crystal & symmetry & theory & calculated band gap [eV] \\
\hline
CsLi3Zn2Se4 & P-3m1 & r²SCAN & 1.73 \\